DFT results

HSE06-D3(BJ)//r²SCAN+rVV10 predicts that the etch step (*NH)SiF(CH3)2 + HCl(g) → *NH2 + SiClF(CH3)2(g) (HCl breaking the last Si-N back bond) on (101) surface of α-cristobalite SiO$_{2}$ with a single-silanol density of 4.9 nm⁻² (1.63 nm² cell) (remark: r2SCAN+rVV10 missed its lab check on barriers; a higher saddle may lie on the way; the saddle covers only a later part of the step) has an activation energy E$_{a}$ with respect to the adsorbed reactant state of 0.78 eV and a transition-state energy relative to the separated reactants of 0.14 eV.